First-principles data

crystal & system & theory & remark & result \\
\hline
nitrided SiO2 on the polar faces of 4H-SiC & Si atom (bonded to 4 O at 1.61 to 1.75 Å; 2.5 Å from the defect's centre; 4.6 Å into the amorphous SiO2 from the interface at the Si face (0001) of 4H-SiC) at an O vacancy (charge +1; spin moment 1 μB; 5.4 Å into the amorphous SiO2 from the interface at the C face (000-1) of 4H-SiC) in a stack & PBEsol ΔSCF on HSE06 geometries & atoms' shifts narrowly missed their lab check; one small model of the interface; the carrier is trapped on other atoms nearby; the frozen core made Si's shifts 12% too large in test molecules; includes this model's interface dipole; not converged with the cell's size & initial-state part of the Si 2p shift (relative to the mean line inside the 4H-SiC without the defect) 2.78 eV \\
monoclinic HfO2(001) on amorphous SiO2 & Si atom (bonded to 3 O at 1.69 to 1.75 Å and 1 Hf at 2.69 Å; 1.4 Å from the defect's centre; 0.6 Å into the amorphous SiO2 from the interface) at an O vacancy (charge -1; spin moment 1 μB; 0.6 Å into the amorphous SiO2 from the interface) in a stack & PBEsol ΔSCF on HSE06 geometries & atoms' shifts narrowly missed their lab check; one small model of the interface; the frozen core made Si's shifts 12% too large in test molecules & initial-state part of the Si 2p shift (relative to the same atom without the defect) -0.91 eV; final-state (screening) part of the Si 2p shift (relative to the same atom without the defect) -0.62 eV \\
layer of SiO2 on top of Si3N4 & Si atom (bonded to 2 O at 1.61 to 1.64 Å, 1 N at 1.70 Å and 1 Si at 2.42 Å; 1.3 Å from the defect's centre; 0.1 Å into the amorphous Si3N4 from the interface) at an O vacancy (charge -1; spin moment 1 μB; 0.3 Å into the amorphous Si3N4 from the interface) in a stack & PBEsol ΔSCF on HSE06 geometries & atoms' shifts narrowly missed their lab check; one small model of the interface; the carrier is trapped on other atoms nearby; the frozen core made Si's shifts 12% too large in test molecules & initial-state part of the Si 2p shift (relative to the same atom without the defect) -0.89 eV; final-state (screening) part of the Si 2p shift (relative to the same atom without the defect) -0.50 eV \\